Computed values

Formula, Space group, System, Method, Remark, Result
Ru2AuAl3(110) slab, P4/mmm, film thickness 8.7 Å, DFT (LDA), -, density of electronic states g(E) within roughly 0.2 eV on either side of the Fermi level 0.442 states/eV per atom
Y4Zn3Ga, R-3m, -, DFT-r2SCAN, -, calculated band gap E_g 0.00 eV
Ga4NP2As, Cm, "Se substituting for P (site 2 of 2), 1 in 8", r2SCAN+rVV10, -, energy of substitution 0.22 eV
SrThBr6, -, "S incorporated on the Br sublattice (next to 2 Th) in a sheet, on 1 of 24 sublattice sites", HISS, doubtful, electron affinity χ 5.42 eV
Zr2Pt4S6AsSe5, P3m1, middle pair, rVV10, -, density of electronic states g(E) within roughly 0.4 eV on either side of the Fermi level 0.257 states/eV per atom
Hf2CSb, R-3m, "N incorporated on the C sublattice, on 1 of 7 sublattice sites", DFT-HSE06, -, density of electronic states g(E) within roughly 0.4 eV on either side of the Fermi level 0.407 states/eV per atom
Sn3S4Se2, C2/m, "nanosheet, 1L", DFT (LDA), -, ionization potential 6.33 eV
hexagonal Nb5Ge3, -, "neutral Ge interstitial, 32-atom cell, Ge-rich growth conditions", DFT-PBEsol, -, energy of formation -1.03 eV